Cu7Ge (space group Fm-3m) (+2.25% shear strain between [110] and [001]) was studied in HISS+SOC, where its average DOS within approximately ±0.2 eV of the Fermi level equals 0.220 states/eV per atom, its elastic strain energy equals 1.625 meV atom⁻¹ and its shear stress τ equals 1.888 GPa. Within optB88-vdW, CaSnZnSb₂ (space group Cmc2₁, orthorhombic) is found to have an average DOS within approximately ±0.2 eV of the Fermi level of 0.187 states/eV per atom.